[DFT-LDA] Sc2Ag2C (R-3m): density of states within about 0.2 eV of the Fermi level = 0.464 states/eV per atom
[HSE06 hybrid DFT] LaYSb2B2N2 (P4mm, no. 99): density of states within about 0.2 eV of the Fermi level = 0.231 states/eV per atom